Simulation summary

r²SCAN run on CaPbSb2O8 in P-1 finished: modulus of elasticity in shear = 79 GPa, tensile modulus = 204 GPa
r2SCAN+U+rVV10 run on NaNi3O6 in Cm finished: modulus of elasticity in shear = 39 GPa, tensile modulus = 100 GPa
r²SCAN run on NaCaCd2GeBi in P21/m finished: modulus of elasticity in shear = 24 GPa, tensile modulus = 60 GPa
r2SCAN+U run on In3MoO6 in R3 finished: modulus of elasticity in shear = 68 GPa, tensile modulus = 181 GPa